First-principles data

bare Ru(0001) slab, S atom (in OS; bonded to O, and to 2 Ru of the surface) of reacted SOCl2 (split into OS (on Ru) and 2 × Cl (on Ru)), coverage 0.99 per nm² / r²SCAN+rVV10 (remark: other products may be lower) / bonded S–O distance: 1.61 Å / S–Ru bond length to the surface: 2.31 Å / height along the surface normal, measured from the adsorbate-free slab's topmost heavy atom: 1.9 Å
rammelsbergite (nickel diarsenide), r2SCAN structure, axes c < a < b / HSE06 hybrid DFT / G/A (ballistic) across (111): 0.439 ×10¹⁵ S/m²
a-Al2O3 between two W(110) contacts (6.2 extra O/nm²), O atom (bonded to 3 W at 2.04 to 2.20 Å; 1.3 Å outside the electrode's outer plane) in a stack / r²SCAN ΔSCF (remark: atoms' shifts narrowly missed their lab check; one small model of the interface; the stack has a lower, rebuilt form; the shift's zero is unsure by a few tenths of an eV) / ΔBE(O 1s) vs. the mean in amorphous Al2O3 at 3–5.5 Å from the metal: -1.34 eV
the aqueous cleavage of the Si-O bond of Si(OH)2F-OSiH3 (a cluster model of SiO2) by OH⁻, 3 further explicit waters, etchant at 1 mol/L, associative path / LC-ωPBE-D3(BJ)/SMD//B3LYP-D4 (remark: this method missed its lab check; the change with temperature is unreliable) / log10 of the Eyring rate constant per bond (s⁻¹) at 80 °C and 1 M etchant: 4.5
Si0.75Ge0.25(001)-(2×1) at the Si in-plane lattice parameter (ε = −1.0%), otherwise clean, reaction H* + H* → H2(g) (recombinative desorption) at neighbouring atoms of two dimers in one row (Si-H and Si-H), 2.36 nm² cell / r²SCAN+rVV10 (remark: one random arrangement of the alloy) / ZPVE correction to the activation barrier: -0.10 eV / ΔE_ZPE of the reaction, with the products at infinite separation: -0.16 eV
amorphous Ga-Zn oxide (Ga:Zn = 1:2), Zn atom (bonded to 4 O; 3.51 Å from the defect) at an O vacancy (charge +2; the missing O was bonded to 2 Ga and 2 Zn; nearest metals Ga at 2.1 Å, Zn at 2.4 Å, Zn at 2.8 Å, Ga at 3.0 Å and Zn at 3.4 Å) / r2SCAN meta-GGA (remark: not checked against measurements; a learned potential made the glass; includes a lasting rearrangement of the glass; without the cell's charged background, about 0.2 eV higher per unit of positive charge; with the core hole its sign may differ) / Zn 1s binding energy shift without final-state effects, relative to the Zn average in the defect-free film: -0.26 eV / initial-state chemical shift of the Zn 1s XPS binding energy from the same atom's defect-free value: 0.04 eV
hexagonal La2O3 (P-3m1), interstitial Co, in the lowest form on its migration path / r2SCAN meta-GGA (remark: a rival form or path lies close; not checked against measurements) / relaxation volume in charge state 0: 20.8 Å3
substrate-free cubic CeO2 film (Fm-3m fluorite phase, (100) orientation, 7 cation layers), bare / r²SCAN+rVV10 (remark: not checked against measurements; the k-mesh can miss a band edge) / E_vac − E_CBM(bulk) averaged over both faces: 5.38 eV
GeH4 adsorption on Ge(100)-2×1 with a single Cl on each atom of every dimer, coverage 0.78 per nm², intact / r²SCAN+rVV10 in VASP (remark: not checked against measurements) / adsorption energy E_ads (negative = exothermic): -0.15 eV
reaction Mo(HN(CH3)2)(N(CH3)2)2(NH)* → Mo(N(CH3)2)2(NH)* + HN(CH3)2* on Mo/N-terminated β-Mo2N(001) / optB88-vdW//rev-vdW-DF2 (remark: this method puts whole depositions too far uphill) / ΔEr (each adsorbed species calculated separately): -0.29 eV
polar orthorhombic (Pca21) ZrO2 with Al on 12.5% of the cation sites, Ti on 6.25% of the cation sites and compensating vacancies on 3.12% of the O sites, stress-free, one quasi-random Zr26Al4Ti2O62 cell, single domain, axis 1 the long one and 3 along the polarization as counted from fluorite / r²SCAN+rVV10 (remark: not checked against measurements; uncertain, as one strain is very soft) / 33 component of the piezoelectric strain tensor d: -4.6 pm/V / 31 component of the piezoelectric strain tensor d: -3.9 pm/V / 32 component of the piezoelectric strain tensor d: -1.3 pm/V / 15 component of the piezoelectric strain tensor d: -5.9 pm/V / 24 component of the piezoelectric strain tensor d: 5.1 pm/V
slab model of the antipolar orthorhombic Pbca HfO2 (001) surface (free-standing, 6 cation layers), indexed on a 10.0 × 5.2 × 5.0 Å cell, at -1.5% biaxial strain, bare / PBEsol on r²SCAN+rVV10 geometries (remark: not checked against measurements) / E_surf (mean of both faces, relative to the equally strained crystal): 1.81 J/m^2 / E − E_bulk(monoclinic P21/c, unstrained): 542.1 meV per cation / ΔE_bulk of the parent crystal at the same strain vs. the strain-free m-phase (P21/c): 66.5 meV per cation / absolute vacuum-level difference between the two surfaces: 0.00 eV
amorphous InGaZnO4, O atom (bonded to 1 In, 1 Ga and 1 Zn; 2.68 Å from the defect) at interstitial H (charge +1; as a hydroxyl; nearest metals Zn at 2.3 Å, Zn at 2.5 Å, In at 2.5 Å, In at 2.6 Å and In at 2.8 Å) / HSE06 on r²SCAN geometries (remark: such values missed their lab check; a learned potential made the glass) / oxygen-17 quadrupolar coupling C_Q: 5.66 MHz
gaseous GeH2(OH)2, name: dihydroxygermane / ωB97X-D3(BJ) / E_ZPE: 1.194 eV / lowest vibrational frequency in the harmonic approximation: 213 cm-1 / highest harmonic frequency: 3900 cm-1
beta-silicon nitride (P63/m), nearest-neighbor C_Si–P_Si pair, charge -1, C1 symmetry, atom: the defect's C, with 3 N and 1 Si as neighbours / r2SCAN meta-GGA / largest wavenumber from the one-atom partial Hessian (rest of the lattice frozen): 839 cm-1 / middle principal Einstein frequency of the atom with the rest of the lattice held fixed: 726 cm-1 / lowest vibrational wavenumber from the single-atom partial Hessian (all other atoms frozen): 683 cm-1
bare Ir(111) slab, F atom (bonded to C) of intact adsorbed CF, coverage 0.98 per nm² / PBEsol ΔSCF on r²SCAN+rVV10 geometries (remark: not checked against measurements) / chemical shift of the fluorine 1s binding energy relative to fluorine bonded to hydrogen in HF vapour, corrected by adding the work function of the adsorbate-free surface: -2.91 eV
elementary step CH3C(O)2CHC(CH3)O* + * → CH3C(CH)O* + CH3C(O)O* on Cu(111) / rev-vdW-DF2 / dTS(C–C) of the breaking bond: 1.91 Å / transition-state imaginary-mode wavenumber with immobile slab atoms, sign dropped: 359 cm-1 / q_ads(TS), net Bader charge: -1.52 e / ZPVE correction to the forward barrier height: -0.07 eV
amorphous HfO2/amorphous SiO2 stack sandwiched between TiN(001) electrodes with 1.7 additional oxygen atoms/nm², Ti atom (bonded to 6 N at 1.89 to 2.28 Å; bonded to the added N; in the electrode's outer plane against the amorphous HfO2) at N on O's site (2.0 Å into the amorphous HfO2 from the electrode's outer plane) in a stack / PBEsol ΔSCF on r²SCAN geometries (remark: atoms' shifts narrowly missed their lab check; one small model of the interface) / Ti 2p BE shift vs. the same atom without the defect: 0.18 eV / initial-state Ti 2p binding energy shift relative to the same atom in the defect-free structure: -0.13 eV / final-state component of the Ti 2p CLS vs. the same atom in the defect-free cell: 0.31 eV
reaction 2 Co(iPr-amd)2(g) + 9 Al(N(CH3)2)3(g) → Co2Al9(s) + 17 CH3CHCH2(g) + 35 HCN(g) + 93/2 H2(g), iPr-amd: N,N'-diisopropylacetamidinate / rev-vdW-DF2 (remark: this method missed its lab check, putting depositions too far uphill) / ZPE-uncorrected reaction energy (electronic energies only): 81.55 eV / Gibbs free energy of reaction at 200 °C and 1 bar partial pressure of each gas: 6.95 eV / Gibbs free energy of reaction at 300 °C and 1 bar partial pressure of each gas: -5.78 eV / Gibbs free energy of reaction at 400 °C and 1 bar partial pressure of each gas: -18.57 eV
SOI2 + O channel of gas-phase SO2I2 dissociation / CCSD(T)//ωB97X-D3(BJ) (remark: not checked against measurements) / bond dissociation energy (BDE) at 0 K: 3.95 eV
cubic yttria, point defect Cl_O, charge +1, atom: Y with 5 O at 2.16 to 2.29 Å and 1 Cl at 2.76 Å, 2.8 Å from the defect / r²SCAN ΔSCF (remark: such values missed their lab check, which had only other elements) / Y 3d BE shift referenced to the same crystallographic site in the pristine host: 0.56 eV / Y 3d binding energy minus its site-averaged value in the defect-free lattice: 0.53 eV / Y 3d BE shift due to initial-state effects, relative to the same lattice site in the pristine bulk: 0.59 eV / core-hole screening component of the yttrium 3d XPS chemical shift vs. the same crystallographic site in the defect-free crystal: -0.03 eV
polar orthorhombic (Pca21) HfO2 with Mg on 3.12% of the cation sites and compensating vacancies on 1.56% of the O sites, (111) film at +1% biaxial strain, one quasi-random Hf31MgO63 cell, uniform polarization reversal with the polar and spacer layers swapping roles / DFT (PBEsol) (remark: not checked against measurements; another path to the same state is lower) / polarization reversal barrier: 74.4 meV per formula unit
bare Mo(110) vs. AlN(0001) with every outermost Al atom capped, NH2:NH3 = 3:1, initial uptake of dicarbonyl(methylcyclopentadienyl)(nitrosyl)molybdenum with no inhibitor, precursor at 10 Pa / transition-state theory on rev-vdW-DF2//r²SCAN+rVV10 (no better than guessing on published processes) (remark: this method missed its lab check on sticking probabilities; first steps on ideal surfaces, not a film's selectivity; this approach missed its lab check on selectivity; uptake on Mo(110) may be too high) / log10 of the uptake rate ratio of Mo(110) to AlN at 150 °C: 19.6 / log10 of the uptake rate ratio of Mo(110) to AlN at 250 °C: 16.8 / log10 of the uptake rate ratio of Mo(110) to AlN at 350 °C: 14.9
Fe + Bi system (two neutral atoms in free space), lowest electronic state found, relative to the separate atoms / scalar-relativistic LDA (remark: not checked against measurements; lacks spin-orbit coupling, which matters here) / pair potential V(r) at r = 1.6 Å: 11.31 eV / pair potential V(r) at r = 1.8 Å: 2.281 eV / pair potential V(r) at r = 2 Å: -1.241 eV / pair potential V(r) at r = 2.2 Å: -2.542 eV / pair potential V(r) at r = 2.4 Å: -2.768 eV